Simulation summary

Task: estimate the N12 result for Fr2RbBiH3F3 (space group Fmm2).
Answer: effective mass of electrons 1.05 mₑ